Simulation summary

metathesis reaction MoBr<sub>4</sub>(g) + SiH<sub>3</sub>N(CH<sub>3</sub>)<sub>2</sub>(g) → Mo(N(CH<sub>3</sub>)<sub>2</sub>)Br<sub>3</sub>(g) + SiH<sub>3</sub>Br(g) | transition-state theory with Eckart tunneling on PBE0-D3(BJ)//ωB97X-D3(BJ) (remark: not checked against measurements; a lower saddle may exist; overstated, as the saddle lies below the reactants) | common logarithm of the high-pressure limiting rate coefficient in cm³ molecule⁻¹ s⁻¹ at 100 °C: -15.9 | common logarithm of the high-pressure limiting rate coefficient in cm³ molecule⁻¹ s⁻¹ at 200 °C: -15.8 | common logarithm of the high-pressure limiting rate coefficient in cm³ molecule⁻¹ s⁻¹ at 300 °C: -15.7 | common logarithm of the high-pressure limiting rate coefficient in cm³ molecule⁻¹ s⁻¹ at 400 °C: -15.6
hafnium substituting for gallium near the interface of amorphous HfO<sub>2</sub> on amorphous InGa<sub>3</sub>Zn<sub>2</sub>O<sub>8</sub>, 3.8 Å into the amorphous InGa3Zn2O8 from interface 1, at a site bonded to 5 O | r2SCAN (remark: one site in one model; shallow levels aren't counted) | stable charge state across the a-InGa<sub>3</sub>Zn<sub>2</sub>O<sub>8</sub> band gap: 1 e
gaseous Mg(NH2)(NHtBu), name: amido(tert-butylamido)magnesium | ωB97X-D3(BJ) | center-to-ligand d<sub>min</sub>(Mg–N): 1.892 Å | maximum centre-to-ligand Mg–N distance: 1.897 Å | θ(N–Mg–N): 178 °
bare monoclinic ZrO2(-111), band of the Si-O stretch of O bonded to Si and two Zr (mixed with the skeletal bend at Si bonded to three C and O; one mode per cell) at the reacting site after the step SiMe3(NMe2) → SiMe3* + NMe2*, 1.3 nm² cell | PBEsol (remark: such values missed their lab check in r2SCAN+rVV10; the product may have lower forms) | harmonic wavenumber: 862 cm^-1
free-standing single-layer hexagonal BN, one impact of a neutral 5 eV O atom, incident along the normal, aimed at a point 0.1 Å from the highest B atom, on a line that passes 0.10 Å from B at the top and 1.38 Å from N at the top, slab at 0 K, depths below the host's highest atom, negative above it | r2SCAN molecular dynamics (remark: the total energy wasn't well conserved; one trajectory, not a mean) | increase in potential energy at t = 1.2 fs: -0.03 eV | increase in potential energy at t = 9.2 fs: -0.10 eV | increase in potential energy at t = 17.3 fs: 0.06 eV | increase in potential energy at t = 26.8 fs: 3.10 eV | increase in potential energy at t = 50.7 fs: 1.79 eV | increase in potential energy at t = 70.4 fs: 2.24 eV
4H-SiC (P63mc), Ru on Si's site, 4H polytype, charge +1, spin 1/2, on the hexagonal site of Si, about C1 symmetry, nucleus: Si with 4 C at 1.88 to 1.90 Å, 3.12 Å from the atom with the most spin | DD-PBE0 on HSE06 geometries (remark: sensitive to the k-mesh; the isotropic part lacks core polarization) | A<sub>iso</sub>(²⁹Si): -9.39 MHz | ²⁹Si anisotropic hyperfine parameter b (with A∥ = a + 2b): -3.90 MHz
isolated Rh adatom at an Bi-alloyed A-type step edge on Rh(111) (Bi in alternate edge sites) | transition-state theory on r2SCAN+rVV10 with PBEsol's prefactor (remark: this method missed its lab check on barriers; the adatom is metastable, as it's lower once it enters or rearranges the surface; the slab's magnetism may be an artefact; the added element's arrangement is assumed; the prefactor is assumed, and may be tenfold off) | terrace hopping rate per path at 25 °C: 3.7e+10 s⁻¹ | terrace hopping rate per path at 100 °C: 9.3e+10 s⁻¹
an interstitial O2 molecule in amorphous In-Ga-Zn oxide (In:Ga:Zn = 3:1:1), at a site beside a void where it rests at charge 0 as a triplet O2 molecule, with O bonded to no metal, and O bonded to no metal | HSE06 (remark: a learned potential made the glass; not checked against measurements, and a related check on crystals missed; one site in one model; includes a lasting rearrangement of the glass) | (2−/0) level's depth below the conduction band minimum: 0.54 eV | (2−/−) level's depth below the conduction band minimum: 0.71 eV
zincblende GeSi (F-43m), Fe<sub>Si</sub>, ordered model, charge -2, 4 unpaired electrons, no free-carrier scattering, 1e20 defects/cm³ | PBEsol (partly with r2SCAN force constants) + T-matrix and Boltzmann transport (remark: the same calculation in r2SCAN missed its lab check on dopants that give free carriers; leaves out scattering by the defect's spin or reorientation; the real, disordered material conducts heat much less well; sensitive to a small gap between the defect's levels) | drop in κ<sub>lat</sub> at room temperature: 63 % | 300 K thermal resistivity rise due to defects: 16 m K/kW
amorphous Na2Si2O5, reaction Na-O + NH3 → Na-NH2 + H-O of one molecule with one Na-O bond, mean over 3 typical bonds | PBE0-D3(BJ) on r2SCAN+rVV10 geometries (remark: barely checked against measurements; a learned potential made the glass; probably about 0.2 eV too low, to judge by coupled cluster on molecules; the search is unsure in glasses with a metal; many such bonds gave no path; at some sites the attacked bond doesn't fully break; a higher saddle may lie on the way; at some sites it includes a lasting rearrangement of the glass) | transition-state energy relative to the gas-phase molecule and pristine glass: 1.73 eV
α-quartz SiO<sub>2</sub>(10-10) with a vicinal silanol density of 7.6 nm⁻², band of the rock of CH3 bonded to Si (mixed with the antisymmetric Si-C stretch of CH3 bonded to Si; the 2nd highest in wavenumber of 3 such; 2 modes per cell) at the reacting site after the step O-H* + SiMe3(NMe2) → O-SiMe3* + HNMe2, 1.3 nm² cell | rev-vdW-DF2 (remark: not checked against measurements; the product may have lower forms) | integrated IR absorption intensity per cell, polarised along the surface normal: 1.0 km/mol
SiBrN(CH3)2 adsorbed on Si-terminated HfSi(210) (axes b < c < a) | rev-vdW-DF2 (remark: this method missed its lab check) | formation energy referenced to gas-phase CH<sub>4</sub>, NH<sub>3</sub>, SiH<sub>4</sub>, HBr and H<sub>2</sub>: -0.98 eV
bromine-doped ZnTe (F-43m) with a dopant concentration of 5.6×10²⁰ atoms/cm³ (3.12% of the tellurium replaced), periodic array of neutral dopants, at the undoped r2SCAN+rVV10 lattice, no spin-orbit coupling | TASK on r2SCAN geometries (remark: not checked against measurements) | doped-to-undoped band velocity ratio at the Fermi surface, corrected for supercell band folding: 0.98 | unfolded-band spectral weight at k<sub>F</sub>: 93 % | Br character of the band at the Fermi surface: 3.4 % | projected weight of the undoped band on the atom to be replaced, at the Fermi surface: 1.4 %
interstitially incorporated Ru in amorphous La<sub>2</sub>Hf<sub>2</sub>O<sub>7</sub>, charge +2, Fermi level at mid-gap, mean over cells' lowest sites | r2SCAN (remark: not checked against measurements; a learned potential made the glass; the glass settled further in some cells) | solution energy relative to bulk Ru: 2.68 eV | incorporation energy relative to an isolated Ru atom: -3.60 eV
an O dangling bond (backed by one Al and one H) with added H near the interface of amorphous Al2O3 on monolayer WSe2, 1.9 Å into the amorphous Al2O3 from interface 2 | HSE06+D3(BJ) (remark: one site in one model; includes a wider rearrangement of the stack; a lower structure may be missing; not checked against measurements) | binding energy (positive if bound) relative to interstitial H 4.8 Å into the amorphous Al2O3 (Fermi level at the VBM of monolayer WSe2): 0.88 eV | binding energy (positive if bound) relative to interstitial H 4.8 Å into the amorphous Al2O3 (Fermi level at mid-gap of monolayer WSe2): 0.88 eV | binding energy (positive if bound) relative to interstitial H 4.8 Å into the amorphous Al2O3 (Fermi level at the CBM of monolayer WSe2): 0.43 eV
Sb<sub>2</sub>Te<sub>3</sub>, recoiling Sb atom, tetradymite structure, bonded to 6 Te, 140-atom cell at 0 K, at r2SCAN+rVV10's lattice, kicked about 3° off [000-1], 49° from pointing at a bonded neighbour, on a line that passes 2.3 Å from the Sb atom 4.0 Å ahead, one trajectory after a recoil of 5.76 eV | HSE06 on r2SCAN geometries (remark: not checked against measurements) | total formation energy of the relaxed residual defects: 2.47 eV
Ni(N,N'-diisopropylacetamidinate)2* → Ni(CH<sub>3</sub>CH(CH<sub>2</sub>)NC(CH<sub>3</sub>)NCH(CH<sub>3</sub>)CH<sub>3</sub>)(N,N'-diisopropylacetamidinate)* + H* on Al/Ni-terminated NiAl(110) precovered with 4.9 C<sub>2</sub>H<sub>5</sub> per nm², 1.64 nm² cell, iPr-amd: N,N'-diisopropylacetamidinate | harmonic transition-state theory on RPBE//rev-vdW-DF2 (remark: the barrier may be too high, as the path starts above the reactants' lowest state; may be too fast, as any rise to the separated fragments isn't counted; the reactant is unbound in this method, so this means little) | log10(k<sub>1</sub>/s⁻¹), forward step, T = 200 °C: -23.1 | log10(k<sub>1</sub>/s⁻¹), forward step, T = 300 °C: -17.0 | log10(k<sub>1</sub>/s⁻¹), forward step, T = 400 °C: -12.7
adsorbed CHOH on Ir(111) bearing 1.9 preadsorbed 1,1,1,5,5,5-hexafluoroacetylacetonate (hfac) groups per nm², 1.61 nm² cell, hfac: hexafluoroacetylacetonate | rev-vdW-DF2 | Bader charge on the adsorbate (net): 0.26 e | work function change upon adsorption, ΔΦ: -0.11 eV | wavenumber of the stiffest harmonic adsorbate mode: 2931 cm^-1
amorphous oxide of Ga and Zn in the atomic ratio 1:2, Zn atom (bonded to 4 O at 1.93 to 2.07 Å), defect-free, quenched sample 7 | HSE06 on r2SCAN geometries (remark: such values missed their lab check; a learned potential made the glass) | ⁶⁷Zn quadrupole coupling constant (C_Q): 15.8 MHz
tetragonal Al<sub>2</sub>Cu (I4/mcm), C16 structure, in shear on (110) along [1-11], other stresses relaxed | r2SCAN | interatomic distance of the Al-Al neighbours stretched most by the load at 0% strain in shear: 3.069 Å | interatomic distance of the Al-Al neighbours stretched most by the load at 1.4% strain in shear: 3.096 Å | interatomic distance of the Al-Al neighbours stretched most by the load at 3.5% strain in shear: 3.137 Å | interatomic distance of the Al-Al neighbours stretched most by the load at 7% strain in shear: 3.212 Å | interatomic distance of the Al-Al neighbours stretched most by the load at 10.5% strain in shear: 3.293 Å | interatomic distance of the Al-Al neighbours stretched most by the load at 14% strain in shear: 3.366 Å
deposition of MoSi<sub>2</sub>(s) from MoI<sub>4</sub>(g) and 4 SiH<sub>4</sub>(g), releasing 2 SiI<sub>2</sub>(g) and 8 H<sub>2</sub>(g) | ωB97M-V with measured sublimation enthalpies and rev-vdW-DF2's formation energy of the solid (remark: this method missed its lab check) | enthalpy change of the reaction at 298 K: -1.77 eV
one Sc atom on free-standing pristine monolayer 1T-HfSe2 | RPBE on r2SCAN+rVV10 geometries (remark: the same calculation in r2SCAN+rVV10 missed its lab check; may not be converged) | binding strength at the deepest site, measured from the isolated atom (positive if bound): 3.59 eV | relative energy of the permeation transition state (reference: isolated atom): -1.27 eV
zincblende GaAs (F-43m), nearest-neighbor V<sub>As</sub>–C<sub>As</sub> pair, net spin 1 μB at charge +1 and 0 μB at charge 0 | DD-r2SCAN (remark: one charge is never the lowest (negative U)) | (0/+) level relative to the valence band maximum: 0.12 eV | donor ionization energy (0/+): 1.23 eV
reaction Ta((CH3)3CN)(N(CH3)2)3(NH3)* → Ta((CH3)3CN)(HN(CH3)2)(N(CH3)2)2(NH2)* on N-terminated ε-TaN(10-11) | rev-vdW-DF2 (remark: further bonds break past the saddle) | nitrogen-hydrogen distance in the activated complex (bond being broken): 1.28 Å | r(N···H) of the newly forming bond in the transition structure: 1.33 Å | imaginary frequency of the transition state (magnitude, rigid slab): 1195 cm^-1 | net adsorbate charge at the transition state from Bader analysis: -0.21 e | ZPE difference between transition state and initial state: -0.17 eV